Computed values

According to r2SCAN-D4//ωB97X-D3(BJ), the gas-phase dissociative electron attachment e⁻ + SiMe2(OH) → SiMe(OH)⁻ + CH3 (remark: not checked against measurements) has a thermochemical threshold energy at 0 K of 2.09 eV. According to ωB97M-V//ωB97X-D3(BJ), the gas-phase dissociative ionization e⁻ + CF2=C=CF2 → C3F3 + F⁺ + 2 e⁻ (parent molecule: tetrafluoroallene) has a thermochemical threshold energy at 0 K of 22.57 eV. According to PBE0-D3(BJ)//ωB97X-D3(BJ), the gas-phase dissociative electron attachment e⁻ + P(OEt)3 → P(OEt)2 + OEt⁻ (remark: not checked against measurements) has a thermochemical threshold energy at 0 K of 2.23 eV. At the PBE0-D3(BJ)//ωB97X-D3(BJ) level, the gas-phase ion-pair formation e⁻ + Ni(C2Me2)(CO)3 → Ni(CO)3⁻ + MeC≡CMe⁺ + e⁻ (C2Me2: 2-butyne) (remark: not checked against measurements; the double hybrid and the other functionals disagree) shows a thermochemical threshold energy at 0 K of 8.49 eV. At the B2GP-PLYP-D3(BJ)//ωB97X-D3(BJ) level, the electron-induced heterolytic cleavage RuOCl2 → RuCl2⁺ + O⁻ in the gas phase (remark: not checked against measurements; a ground state's spin is unsure) shows a thermochemical threshold energy at 0 K of 12.97 eV. According to B2GP-PLYP-D3(BJ)//ωB97X-D3(BJ), the gas-phase dissociative ionization e⁻ + HfFCl3 → HfFCl2⁺ + Cl + 2 e⁻ (remark: not checked against measurements) has a thermochemical threshold energy at 0 K of 13.13 eV. At the B2GP-PLYP-D3(BJ)//ωB97X-D3(BJ) level, electron-impact dissociative attachment of TaF4Cl gas forming TaF3Cl and F⁻ (remark: not checked against measurements) shows a thermochemical threshold energy at 0 K of 2.56 eV. According to B2GP-PLYP-D3(BJ)//ωB97X-D3(BJ), the gas-phase dissociative electron attachment e⁻ + CFClBr2 → CFClBr⁻ + Br (remark: not checked against measurements) has a thermochemical threshold energy at 0 K of 0.32 eV. According to PBE0-D3(BJ)//ωB97X-D3(BJ), the gas-phase dissociative ionization e⁻ + SiMe2(NC4H8) → SiMe2 + NC4H8⁺ (rearranged) + 2 e⁻ (ligand: pyrrolidino) (remark: not checked against measurements) has a thermochemical threshold energy at 0 K of 8.23 eV. At the CCSD(T)//ωB97X-D3(BJ) level, the ionizing electron–TiCl(OH)3 collision producing TiCl(OH)2 + OH⁺ + 2e in the gas phase (remark: not checked against measurements; some of this molecule's thresholds have a large triples correction) shows a thermochemical threshold energy at 0 K of 17.46 eV. At the PBE0-D3(BJ)//ωB97X-D3(BJ) level, the gas-phase dissociative electron attachment e⁻ + GaMe(CF3) → Ga(CF3) + CH3⁻ (remark: not checked against measurements) shows a thermochemical threshold energy at 0 K of 1.45 eV. According to B2GP-PLYP-D3(BJ)//ωB97X-D3(BJ), the gas-phase dissociative electron attachment e⁻ + Ti(CH2SiMe3)Cl3 → TiCl3 + CH2SiMe3⁻ (remark: not checked against measurements) has a thermochemical threshold energy at 0 K of 1.80 eV. At the ωB97M-V//ωB97X-D3(BJ) level, the gas-phase ion-pair formation e⁻ + GaMe2(SiH3) → GaMe2⁺ + SiH3⁻ + e⁻ (remark: not checked against measurements) shows a thermochemical threshold energy at 0 K of 7.40 eV. According to r2SCAN-D4//ωB97X-D3(BJ), the dissociative attachment of a free electron to SiBrI (gas phase, products SiBr⁻ and I) (remark: not checked against measurements) has a thermochemical threshold energy at 0 K of 1.45 eV. According to r2SCAN-D4//ωB97X-D3(BJ), the gas-phase ion-pair formation e⁻ + Co(allyl)(CO) → Co(CO)⁺ + allyl⁻ + e⁻ (remark: not checked against measurements) has a thermochemical threshold energy at 0 K of 9.63 eV. At the B2GP-PLYP-D3(BJ)//ωB97X-D3(BJ) level, the gas-phase electron-impact dissociative ionization TiI + e⁻ → Ti⁺ + I + 2e⁻ (remark: not checked against measurements; includes a large, rough spin-orbit shift) shows a thermochemical threshold energy at 0 K of 9.74 eV. According to PBE0-D3(BJ)//ωB97X-D3(BJ), the gas-phase dissociative electron attachment e⁻ + AlEtCl → AlCl⁻ + C2H5 (remark: not checked against measurements) has a thermochemical threshold energy at 0 K of 1.05 eV. At the CCSD(T)//ωB97X-D3(BJ) level, the gas-phase dissociative electron attachment e⁻ + In(dmae) → In⁻ + dmae (dmae: 2-dimethylaminoethoxo) (remark: not checked against measurements; an atom's spin-orbit lowering may be too small) shows a thermochemical threshold energy at 0 K of 3.65 eV. According to r2SCAN-D4//ωB97X-D3(BJ), dissociative electron attachment to gas-phase MoCl3(NH2) producing MoCl3⁻ and NH2 (remark: not checked against measurements) has a thermochemical threshold energy at 0 K of 0.81 eV. According to PBE0-D3(BJ)//ωB97X-D3(BJ), ion-pair dissociation of gaseous InO into In⁺ and O⁻ by electron impact (remark: not checked against measurements) has a thermochemical threshold energy at 0 K of 7.75 eV. At the r2SCAN-D4//ωB97X-D3(BJ) level, the gas-phase dissociative electron attachment e⁻ + CH2C≡CH → C2H + CH2⁻ (parent molecule: propargyl radical) (remark: not checked against measurements) shows a thermochemical threshold energy at 0 K of 5.73 eV. At the ωB97M-V//ωB97X-D3(BJ) level, the gas-phase dissociative ionization e⁻ + CuCl(CNMe) → Cu(CNMe)⁺ + Cl + 2 e⁻ (CNMe: methyl isocyanide) (remark: not checked against measurements) shows a thermochemical threshold energy at 0 K of 10.60 eV. At the PBE0-D3(BJ)//ωB97X-D3(BJ) level, the gas-phase dissociative electron attachment e⁻ + InMeF(dmp) → InMe(dmp) + F⁻ (dmp: 3-dimethylaminopropyl) (remark: not checked against measurements) shows a thermochemical threshold energy at 0 K of 2.08 eV. According to PBE0-D3(BJ)//ωB97X-D3(BJ), the gas-phase dissociative ionization e⁻ + V(OH)4 → V(OH)3 + OH⁺ + 2 e⁻ (remark: not checked against measurements) has a thermochemical threshold energy at 0 K of 16.77 eV. According to r2SCAN-D4//ωB97X-D3(BJ), the gas-phase dissociative electron attachment e⁻ + RuF(CO) → Ru(CO)⁻ + F (remark: not checked against measurements) has a thermochemical threshold energy at 0 K of 3.22 eV. According to r2SCAN-D4//ωB97X-D3(BJ), the gas-phase dissociative ionization e⁻ + SnCl2(OH)2 → SnCl(OH)2 + Cl⁺ + 2 e⁻ (remark: not checked against measurements) has a thermochemical threshold energy at 0 K of 16.59 eV. According to B2GP-PLYP-D3(BJ)//ωB97X-D3(BJ), the dissociative attachment of a free electron to WO2F2 (gas phase, products WO2F⁻ and F) (remark: not checked against measurements) has a thermochemical threshold energy at 0 K of 3.61 eV. According to r2SCAN-D4//ωB97X-D3(BJ), dissociative ionization of gaseous Al(CF3)2 to Al(CF3)⁺ + CF3 + 2e⁻ by electron impact (remark: not checked against measurements) has a thermochemical threshold energy at 0 K of 10.16 eV. At the PBE0-D3(BJ)//ωB97X-D3(BJ) level, the gas-phase dissociative ionization e⁻ + Ga(SiCl3)Cl2 → GaCl2⁺ + SiCl3 + 2 e⁻ (remark: not checked against measurements) shows a thermochemical threshold energy at 0 K of 10.93 eV. According to PBE0-D3(BJ)//ωB97X-D3(BJ), the gas-phase dissociative ionization e⁻ + SiCl3(O2CH) → SiCl3 + O2CH⁺ (rearranged) + 2 e⁻ (remark: not checked against measurements) has a thermochemical threshold energy at 0 K of 12.37 eV. According to B2GP-PLYP-D3(BJ)//ωB97X-D3(BJ), dissociative electron attachment to gas-phase InH2(AsH3) producing InH2⁻ and AsH3 (remark: not checked against measurements) has a thermochemical threshold energy at 0 K of -1.00 eV. According to r2SCAN-D4//ωB97X-D3(BJ), the gas-phase ion-pair formation e⁻ + Rh(OH)3 → Rh(OH)2⁺ + OH⁻ + e⁻ (remark: not checked against measurements; a ground state's spin is unsure) has a thermochemical threshold energy at 0 K of 10.39 eV.